Calculated properties

When the elementary step Si₃H₈* → SiH₃SiH₂SiH₂* + H* on the Si termination of NbSi₂(101̄2) at 6.5 nm⁻² Br precoverage (slab cell with a surface area of 1.53 nm²) is calculated with rev-vdW-DF2 (remark: this method missed its lab check on clean surfaces' barriers; the surface itself rearranges; the layer rearranges into a higher form than its reference, and a lower one may exist; the barrier may be far too high, as the top wasn't joined to the reactant; getting through the layer probably has a higher barrier; no saddle, as the path falls straight to the products), the E_max of the proposed path vs. gas-phase reactant is -0.01 eV. When the reaction IrCp(CO)2* → Ir(CO)2* + (Cp)* on Ir(111) precovered with 5.6 NH per nm² (slab cell with a surface area of 1.61 nm²) is calculated with RPBE//rev-vdW-DF2 (remark: the layer has a lower arrangement that the search missed; the barrier may be too high, as the path starts above the reactants' lowest state; counts from the reactant's rearranged layer; the top may be too high, as its layer is in a higher form than the reactant's; the search may have missed a lower arrangement of the layer; no saddle was found on the path), the E_max of the proposed path vs. gas-phase reactant is 2.02 eV. We ran r²SCAN+rVV10//rev-vdW-DF2 on the reaction AlH(CH3)2* → AlH(CH3)* + CH3* on Al/Rh-terminated RhAl(110) precovered with 15.8 Rh per nm² (1.01 nm² cell) (remark: the same calculation in rev-vdW-DF2 missed its lab check on clean surfaces' barriers; the barrier may be far too high, as the top wasn't joined to the reactant; no saddle, as the path falls straight to the products) and found that its E_max of the proposed path vs. gas-phase reactant is -3.30 eV. We ran rev-vdW-DF2 on the reaction SiH2Br2* → SiH2Br* + Br* on Sc/Si-terminated ScSi(010) (axes c < a < b) (remark: this method missed its lab check; it probably has a faster way to split; no saddle was found on the path) and found that its E_max of the proposed path vs. gas-phase reactant is -3.16 eV. We ran r²SCAN+rVV10//rev-vdW-DF2 on HCOOH* → COOH* + H* on acac-precovered Rh(211) (1.7 acac/nm²) (1.78 nm² cell, acac: acetylacetonate) (remark: the same calculation in rev-vdW-DF2 missed its lab check on clean surfaces' barriers; any barrier to entering the layer is left out; no saddle, as the path falls straight to the products; the slab's lower magnetic state isn't used) and found that its E_max of the proposed path vs. gas-phase reactant is -1.07 eV. We ran RPBE//rev-vdW-DF2 on splitting of Mo(C₆H₆)₂* into Mo(C₆H₆)* and C₆H₆* on the (321) face of molybdenum with preadsorbed oxygen at 10.8 × 10¹⁴ cm⁻² (slab cell with a surface area of 1.67 nm²) (remark: the barrier may be far too high, as the top wasn't joined to the reactant; no saddle, as the path falls straight to the products) and found that its E_max of the proposed path vs. gas-phase reactant is 2.99 eV. We ran r²SCAN+rVV10//rev-vdW-DF2 on Si₃H₈(a) → SiH₃SiH₂(a) + SiH₃(a) on Si-terminated NiSi₂(111) with 5.2 adsorbed CH₂CHCH₂ per nm² (slab cell with a surface area of 1.15 nm²) (remark: the same calculation in rev-vdW-DF2 missed its lab check on clean surfaces' barriers; the layer has a lower arrangement that the search missed; the surface itself rearranges; the search may have missed a lower arrangement of the layer; no saddle, and the path may rise further) and found that its E_max of the proposed path vs. gas-phase reactant is 2.40 eV. We ran RPBE//rev-vdW-DF2 on MoI₄* dissociation into MoI₃* and I* on the Si-terminated (112) surface of tetragonal MoSi₂ with 8.1 preadsorbed Cl atoms per nm² (slab cell with a surface area of 1.24 nm²) (remark: the layer has a lower arrangement that the search missed; the surface itself rearranges; the layer rearranges into a higher form than its reference, and a lower one may exist; may include a further rebuilding of the surface; no saddle, and the path may rise further) and found that its E_max of the proposed path vs. gas-phase reactant is 3.34 eV. We ran optB88-vdW//rev-vdW-DF2 on the reaction HBr* → Br* + H* on Hf/N-terminated HfN(100) (remark: the same calculation in rev-vdW-DF2 missed its lab check; probably too high; no saddle, as the path falls straight to the products; a reactant or product has no intact minimum) and found that its E_max of the proposed path vs. gas-phase reactant is -0.58 eV. We ran r²SCAN+rVV10//rev-vdW-DF2 on the reaction Si3H8* → SiH3SiH2SiH2* + H* on Si-terminated tetragonal WSi2(112) precovered with 18.5 W per nm² (1.24 nm² cell) (remark: the same calculation in rev-vdW-DF2 missed its lab check on clean surfaces' barriers; the layer is metastable; no saddle, as the path falls straight to the products; a reactant or product has no intact minimum; further bonds break past the saddle) and found that its E_max of the proposed path vs. gas-phase reactant is -7.77 eV. We ran optB88-vdW//rev-vdW-DF2 on the reaction Ru(cymene)(chd)* → Ru(cyclo[CH2CHCHCHCHCH])(cymene)* + H* on Ru(10-15) precovered with 11.8 H per nm² (1.69 nm² cell, chd: 1,3-cyclohexadiene, cymene: p-cymene) (remark: the same calculation in rev-vdW-DF2 missed its lab check on clean surfaces' barriers; no saddle, as the path falls straight to the products) and found that its E_max of the proposed path vs. gas-phase reactant is -3.01 eV. We ran optB88-vdW//rev-vdW-DF2 on the decomposition of adsorbed SiH₂I₂ to adsorbed SiH₂I and adsorbed I on silicon-terminated C54 TiSi₂(111) with 10.3 preadsorbed chlorine atoms per square nanometer (slab cell with a surface area of 1.36 nm²) (remark: the same calculation in rev-vdW-DF2 missed its lab check on clean surfaces' barriers; the layer has a lower arrangement that the search missed; the barrier may be too high, as the path starts above the reactants' lowest state; the surface itself rearranges; counts from the reactant's rearranged layer; the top may be too high, as its layer is in a higher form than the reactant's; may include a further rebuilding of the surface; no saddle was found on the path) and found that its E_max of the proposed path vs. gas-phase reactant is 1.71 eV. When the reaction RhCl(CO)2* → RhCl(CO)* + CO* on Si-terminated MnP-type RhSi(011) (axes b < a < c) precovered with 7.6 CH3 per nm² (slab cell with a surface area of 1.58 nm²) is calculated with rev-vdW-DF2 (remark: this method missed its lab check on clean surfaces' barriers; the layer rearranges into a higher form than its reference, and a lower one may exist; the search may have missed a lower arrangement of the layer; the barrier may be far too high, as the top wasn't joined to the reactant; no saddle, as the path falls straight to the products), the E_max of the proposed path vs. gas-phase reactant is -1.49 eV. We ran optB88-vdW//rev-vdW-DF2 on the reaction I2* → 2 I* on Al-terminated Ni2Al3(10-11) (remark: the same calculation in rev-vdW-DF2 missed its lab check; no saddle, as the path falls straight to the products; a reactant or product has no intact minimum) and found that its E_max of the proposed path vs. gas-phase reactant is -1.77 eV. When the elementary step Co(CO)₃(NO)* → Co(CO)₂(NO)* + CO* over the Si termination of CoSi₂(111) in the presence of preadsorbed cobalt (5.4 atoms/nm²) (slab cell with a surface area of 1.12 nm²) is calculated with r²SCAN+rVV10//rev-vdW-DF2 (remark: the same calculation in rev-vdW-DF2 missed its lab check on clean surfaces' barriers; may include the slab's own magnetism; no saddle was found on the path; the top lies below the separated reactants or products), the E_max of the proposed path vs. gas-phase reactant is -2.98 eV. When the reaction AlH(CH3)2* → AlH(CH3)* + CH3* on Al-terminated γ-TiAl(110) precovered with 3.7 CH3CH(CH3)O per nm² (1.37 nm² cell) is calculated with RPBE//rev-vdW-DF2 (remark: the layer rearranges into a higher form than its reference, and a lower one may exist; the search may have missed a lower arrangement of the layer; the barrier may be far too high, as the top wasn't joined to the reactant; any barrier to entering the layer is left out; no saddle, as the path falls straight to the products; further bonds break past the saddle), the E_max of the proposed path vs. gas-phase reactant is 0.79 eV. We ran optB88-vdW//rev-vdW-DF2 on the reaction Al(C2H5)3* → Al(C2H5)2* + C2H5* on Al-terminated RuAl(100) precovered with 2.5 (EtCp) per nm² (slab cell with a surface area of 1.61 nm²) (remark: the same calculation in rev-vdW-DF2 missed its lab check on clean surfaces' barriers; the barrier may be far too high, as the path may not begin at the reactant's lowest pose; the layer rearranges into a higher form than its reference, and a lower one may exist; the search may have missed a lower arrangement of the layer; any barrier to entering the layer is left out; no saddle, and the path may rise further) and found that its E_max of the proposed path vs. gas-phase reactant is -0.06 eV. When the reaction AlH3(N(CH3)3)* → AlH3* + N(CH3)3* on Al/Ir-terminated IrAl(110) precovered with 15.6 Ir per nm² (slab cell with a surface area of 1.02 nm²) is calculated with r²SCAN+rVV10//rev-vdW-DF2 (remark: the same calculation in rev-vdW-DF2 missed its lab check on clean surfaces' barriers; no saddle, and the path may rise further), the E_max of the proposed path vs. gas-phase reactant is -2.52 eV. When the SiH₂I₂* → SiH₂I* + I* step on Si-terminated TaSi₂(101̄2) at a CH₃O precoverage of 7.9 nm⁻² (slab cell with a surface area of 1.53 nm²) is calculated with RPBE//rev-vdW-DF2 (remark: the layer has a lower arrangement that the search missed; the surface itself rearranges; counts from the reactant's rearranged layer; the top may be too high, as its layer is in a higher form than the reactant's; the search may have missed a lower arrangement of the layer; may include a further rebuilding of the surface; the barrier may be far too high, as the top wasn't joined to the reactant; no saddle, as the path falls straight to the products; further bonds break past the saddle), the E_max of the proposed path vs. gas-phase reactant is 2.84 eV. When the reaction Al(CH3)2Cl* → Al(CH3)Cl* + CH3* on Al-terminated Al3Ta(110) precovered with 8.6 Cl per nm² (1.4 nm² cell) is calculated with r²SCAN+rVV10//rev-vdW-DF2 (remark: the same calculation in rev-vdW-DF2 missed its lab check on clean surfaces' barriers; the layer has a lower arrangement that the search missed; the surface itself rearranges; may include a further rebuilding of the surface; no saddle, and the path may rise further), the E_max of the proposed path vs. gas-phase reactant is 0.52 eV. We ran r²SCAN+rVV10//rev-vdW-DF2 on the reaction Sc(MeCp)3* → Sc(MeCp)2* + (MeCp)* on Al/Sc-terminated Al3Sc(111) precovered with 2.0 (MeCp) per nm² (slab cell with a surface area of 2.03 nm²) (remark: the same calculation in rev-vdW-DF2 missed its lab check on clean surfaces' barriers; the barrier may be too high, as the path starts above the reactants' lowest state; the surface itself rearranges; the layer rearranges into a higher form than its reference, and a lower one may exist; any barrier to entering the layer is left out; no saddle, and the path may rise further) and found that its E_max of the proposed path vs. gas-phase reactant is -0.58 eV. We ran rev-vdW-DF2 on the reaction Al(CH3CH(CH2)CH3)I2* → AlI2* + CH3CH(CH2)CH3* on Al-terminated D023-ZrAl3(110) (remark: this method missed its lab check; no saddle, as the path falls straight to the products; a reactant or product has no intact minimum) and found that its E_max of the proposed path vs. gas-phase reactant is -2.09 eV.